Simulation summary

compound & space group & case & theory & remark & result \\
\hline
VWCP & R3m, No. 160 & - & r²SCAN & - & average volume per atom 12.1 A^3/atom \\
antifluorite Be$_{2}$C & - & at 10 GPa & r²SCAN & - & theoretical minimum direct energy gap 4.708 eV \\
ordered AlP$_{0.5}$Sb$_{0.5}$ & P3m1, No. 156 & -1.5% biaxial strain in the (0001) plane & PBEsol & doubtful & average κ$_{L}$ at 300 K 20.83 W m⁻¹ K⁻¹; phonon thermal conductivity perpendicular to the c-axis at 300 K 24.30 W m⁻¹ K⁻¹; κ$_{L}$ along the c axis at 300 K 13.90 W m⁻¹ K⁻¹; orientation-averaged phonon thermal conductivity at 300 K for isotopically pure material 21.00 W m⁻¹ K⁻¹ \\
SnGeSi$_{4}$ & I-4m2, No. 119 & - & LDA & - & bulk modulus 82 GPa \\